DFT results

Q: What does HSE06+D3 give for (NH₄)₈(ClO₄)(IO₄)₇ (#81)?
A: The calculated band-gap energy is 4.18 eV.

Q: What does r2SCANh give for PbCu₁₆In₈B₇Se₃₁Cl (#1)?
A: The calculated band-gap energy is 1.51 eV.